Computed values

* Hf2Pt9Al in P4/mmm: r²SCAN unscreened plasma energy of free electrons 2.85 eV, least unscreened plasma energy over polarisations 2.51 eV, sunlight absorbed by an opaque piece 45 %, daylight through a 10 nm film 13 %, width of hyperbolic range 0.00 eV, mean interband ε2 from 800 to 2500 nm 22
* NiHfTe in Cmcm: r2SCAN+rVV10 unscreened plasma energy of free electrons 4.38 eV, least unscreened plasma energy over polarisations 0.76 eV, lowest plasmon 17.64 eV, sunlight absorbed by an opaque piece 50 %, daylight through a 10 nm film 29 %, width of hyperbolic range 1.33 eV
* LiMgPd₄Sn₂ in R3̄m: r²SCAN unscreened plasma energy of free electrons 7.23 eV, least unscreened plasma energy over polarisations 7.00 eV, lowest plasmon 12.30 eV, plasmonic quality −ε1/ε2 at 633 nm 2.3, sunlight absorbed by an opaque piece 27 %, daylight through a 10 nm film 67 %
* Ca₂Ag₂In in Immm: r²SCAN unscreened plasma energy of free electrons 4.32 eV, least unscreened plasma energy over polarisations 3.11 eV, lowest plasmon 3.30 eV, width of clear window above plasmon 0.00 eV, plasmonic quality −ε1/ε2 at 633 nm 1.3, sunlight absorbed by an opaque piece 28 %
* Ni₅S₄ in I4̄2m: r²SCAN unscreened plasma energy of free electrons 3.27 eV, least unscreened plasma energy over polarisations 3.00 eV, lowest plasmon 3.87 eV, width of clear window above plasmon 0.52 eV, plasmonic quality −ε1/ε2 at 633 nm 0.58, sunlight absorbed by an opaque piece 34 %
* MnNiRh4Ga2 in P4/mmm: r²SCAN unscreened plasma energy of free electrons 3.97 eV, least unscreened plasma energy over polarisations 3.86 eV, lowest plasmon 16.73 eV, sunlight absorbed by an opaque piece 43 %, daylight through a 10 nm film 19 %, width of hyperbolic range 0.00 eV
* Ta6Mo5Si in Immm: r²SCAN unscreened plasma energy of free electrons 4.07 eV, least unscreened plasma energy over polarisations 3.73 eV, lowest plasmon 15.87 eV, sunlight absorbed by an opaque piece 39 %, daylight through a 10 nm film 16 %, width of hyperbolic range 0.00 eV
* YAu2 in I4/mmm: r²SCAN unscreened plasma energy of free electrons 4.89 eV, least unscreened plasma energy over polarisations 4.80 eV, lowest plasmon 10.89 eV, sunlight absorbed by an opaque piece 47 %, daylight through a 10 nm film 27 %, width of hyperbolic range 0.00 eV